Computed values

| Crystal | Symmetry | Case | Theory | Remark | Density of states within about 0.4 eV of the Fermi energy [states/eV per atom] |
|---|---|---|---|---|---|
| Te<sub>3</sub>As<sub>4</sub> | R-3m, rhombohedral | +3% [0001] uniaxial strain | r2SCAN+D3(BJ) | doubtful: the k-mesh, or the interpolation on it, may be too coarse | 0.197 |